Within DFT (r2SCAN), a Bi-on-Pb substitution (Bi(Pb)) in lead aluminum niobium oxide Pb₂AlNbO₆ (space group Fm-3m) (1 in 8) is found to have a ΔE_sub of 2.00 eV.
An Y-on-Mo substitution (Y(Mo)) in D019 MoCo₃ (space group P6₃/mmc) (1 in 6) was studied in DFT (r2SCAN) (remark: doubtful: it includes the strain energy of another functional's geometry), where its ΔE_sub equals 0.81 eV.
A Hf-on-In substitution (Hf(In)) in InGaB₂P₄ (space group Amm2) (1 in 4) was studied in PET-MAD-S 1.6 (machine-learned potential), where its ΔE_sub equals -0.36 eV.
Within r²SCAN+rVV10, a Mg-on-Al substitution (Mg(Al)) in D0c Pt₃Al (1 in 8) is found to have a ΔE_sub of 0.66 eV.